Calculated properties

| Formula | Case | Theory | Remark | Result |
|---|---|---|---|---|
| C-type Y₂O₃ | F_O–F_O pair, charge +1, spin 1/2, about C1 symmetry, nucleus: O with 4 Y at 2.21 to 2.30 Å, 4.66 Å from the atom with the most spin | PBEsol on HSE06 geometries | this charge is never the stable one; the sign means little, as η is near 1 | ¹⁷O nuclear quadrupole coupling e²Qq/h 1.01 MHz |
| an N dangling bond (backed by two Ga and one Al) with added F near the interface of Si3N4 on the polar faces of Al0.25Ga0.75N | 1.0 Å into the Al0.25Ga0.75N from interface 2, the N face, (000-1), of Al0.25Ga0.75N against Si3N4 | TASK | one site in one model; a lower structure may be missing; the passivant doesn't stay bonded at the defect; the defect moves or rebonds away from this site; its depth differs with its charge; the same calculation in HSE06 missed its lab check | thermodynamic charge transition level ε(-1/-2) referenced to the Al₀.₂₅Ga₀.₇₅N valence band maximum 1.29 eV |